DFT results

When CdGa4MgO8 (F-43m) (under biaxial strain of +1% in the (001) plane) is calculated with HSE06@PBE, the theoretical energy gap is 3.54 eV.
When HfTa2Mo3C6 (Pm) (+5.4% shear strain between [001] and [010]) is calculated with PBE, the theoretical energy gap is 0.00 eV.
We ran HSE06@PBE on AlGa2InO6 (R3) (under biaxial strain of -3% in the (0001) plane) and found that its theoretical energy gap is 4.40 eV.
We ran HSEsol on S2Se2SnTi (P3m1) and found that its theoretical energy gap is 0.77 eV.